First-principles data

Q: What does PBEsol give for diffusion of silicon along the Σ3 (112)[1-10] symmetrical tilt grain boundary in body-centered cubic tungsten (remark: the same calculation in r2SCAN missed its lab check)?
A: The segregation energy referenced to the solute's lowest-energy site in bulk W (negative values favor segregation) is -0.33 eV.